Formula	Space group	Case	Method	Remark	Result
reaction 1/3 [CuCl]3(g) + 1/2 SiH4(g) → Cu(s) + 1/2 SiCl2(g) + H2(g)	-	-	optB88-vdW//rev-vdW-DF2	this method missed its lab check, putting depositions too far uphill	electronic energy change of the reaction, ΔE -0.30 eV; reaction free energy at 200 °C with each gas at 1 bar -0.70 eV; reaction free energy at 300 °C with each gas at 1 bar -0.77 eV; reaction free energy at 400 °C with each gas at 1 bar -0.85 eV
amorphous InGaZnO_x (In/Ga/Zn molar ratio 2/1/3)	-	Ga atom (bonded to 4 O; 3.83 Å from the defect) at interstitial H (charge +1; as a hydroxyl; nearest metals Zn at 2.3 Å, Ga at 2.5 Å, Ga at 2.6 Å, In at 2.6 Å and In at 2.9 Å)	r²SCAN	not checked against measurements; a learned potential made the glass; without the cell's charged background, about 0.2 eV higher per unit of positive charge; with the core hole its sign may differ	initial-state ΔBE(Ga 1s) vs. the Ga mean in the defect-free film 0.22 eV; initial-state Ga 1s core-level binding energy shift relative to the same atom in the defect-free structure 0.06 eV
monoclinic ZrO₂	P2₁/c	Nb-N pair (Nb_Zr–N_O), charge +1, spin 1/2, on the O site with 3 Zr at a mean 2.09 Å, about C1 symmetry, nucleus: O with 3 Zr at 2.06 to 2.15 Å, 2.82 Å from the atom with the most spin	HSE	this charge is never the stable one	principal component of A(¹⁷O) with the smallest absolute value -1.33 MHz; ¹⁷O HFC principal value Aii (second largest in magnitude) -1.51 MHz; largest-magnitude principal value of the ¹⁷O hyperfine tensor -12.6 MHz; core-polarization contribution to the ¹⁷O isotropic hyperfine coupling constant 2.95 MHz
the aqueous cleavage of the Si-O bond of SiF-O at a bridgehead of the cage Si(OSiH2O)3SiH (a cluster model of SiO2) by HF	-	3 further explicit waters, etchant at 1 mol/L, associative path	PBE0-D3(BJ)/SMD//B3LYP-D4	this method missed its lab check; the change with temperature is unreliable	decadic logarithm of the Eyring–Polanyi rate per bond in s⁻¹ at 80 °C with etchant at 1 mol dm⁻³ 2.4
interstitial C near the interface of SiO2 on 4H-SiC(1-100)	-	1.1 Å into the amorphous SiO2 from interface 1, bonded to 1 C + 1 O at charge +2, bonded to 1 O at charge -2, Fermi level at the VBM of 4H-SiC, against graphite	HSE	one site in one model; includes a wider rearrangement of the stack; its rebonding leaves an atom further out short of a bond; not checked against measurements	formation energy (q = +1) -0.27 eV; formation energy (q = 0) 1.23 eV; formation energy (q = -1) 4.00 eV; formation energy (q = -2) 7.48 eV
oxygen monovacancy in the near-interface region of HfO₂/SiO₂ on (001) Si₀.₇₅Ge₀.₂₅ under Si-matched in-plane strain	-	0.3 Å into the Si0.75Ge0.25 from interface 1, the upper (001) face of Si0.75Ge0.25 against SiO2, total charge 0, reaction: Si-Si + H2 → Si-H + H-Si	r²SCAN	one path at one site in one model; not checked against measurements	EIS − E(site⁰) − E(H₂, gas) -0.26 eV; apparent activation energy relative to the separated neutral site and gas-phase H₂ 2.11 eV; final-state energy relative to the isolated neutral site and gas-phase H₂ 0.55 eV
bilayer of BiTeBr (Te-Bi-Br from the bottom) on BiTeBr (Br-Bi-Te from the bottom) sliding from AcB CaB to AcB AbC stacking	-	site letters run upward through the stack, cations lowercase and anions uppercase	rev-vdW-DF2	not checked against measurements; sensitive to the choice of valence shells	shear domain-wall energy per unit length in the FK model 0.560 eV/nm; tensile domain wall energy (Frenkel-Kontorova model) 0.923 eV/nm; tensile DW width (FK model) 4.10 nm
H-terminated Si(110) except at the reaction site	-	reaction F* + H* → HF(g) (recombinative desorption) at two top atoms that face each other across a trough (Ge-F and Ge-H), in-plane supercell area 1.25 nm²	RPBE//r²SCAN+rVV10	r2SCAN+rVV10 missed its lab check on barriers	activation energy Ea 1.65 eV; ΔE‡_rev (adsorbed products) -0.01 eV; overall energy barrier including desorption (largest rise from any state to a later one) 1.70 eV
anatase TiO2	I41/amd	N on O's site next to N on O's site, charge +1, spin 1/2, about Cs symmetry, nucleus: O with 3 Ti at 1.92 to 1.99 Å, 2.9 Å from the atom with the most spin, mean of 2 alike	HSE	this charge is never the stable one	¹⁷O Fermi contact term -2.96 MHz; axial component of the ¹⁷O hyperfine tensor, (A∥ − A_iso)/2 -2.58 MHz; CQ(¹⁷O) -1.14 MHz; EFG asymmetry parameter η 0.64; Voronoi spin population of the atom 0.019 electrons; spin-up minus spin-down p occupation in the atom's PAW sphere 0.009 electrons
aqueous cleavage of the Si-H bond of SiF3-H by F⁻ with NH4⁺	-	1 M pre-complexed etchant, +3 explicit H2O, associative route	ωB97M-V/SMD//B3LYP-D4	this method missed its lab check	gas-phase electronic contribution to the activation free energy at 25 °C 193.3 kJ mol⁻¹; solvation part of ΔG_act (continuum model, T = 25 °C) -122.2 kJ mol⁻¹; zero-point correction to the Gibbs free energy barrier at 25 °C -7.8 kJ mol⁻¹; thermal enthalpy contribution to ΔG‡ at 25 °C -5.9 kJ mol⁻¹; entropic contribution (−TΔS‡) to the Gibbs free energy of activation at 25 °C 10.2 kJ mol⁻¹
VSi₂	P6₂22	freestanding (10-11) thin film (t = 0.74 nm), 16 atomic layers, symmetric Si termination, as-cut d12 = 0.60 Å to the subsurface Si layer	RPBE on rescaled r²SCAN geometries	functionals differ widely on its moments	largest atomic moment, m_max 0.14 μ_B; min. on-site moment μ_min (negative if antiparallel to μ_max) 0.00 μ_B; Σμ_i over all atoms in the 20-atom cell 0.40 μ_B
TiSi2	Fddd	randomly placed F atoms on Si sites, 6.2 per 100 lattice sites, or 9% of the Si sites	GGA-PBEsol	many defects may have changed form on relaxing	DOS at EF 0.45 states/(eV atom)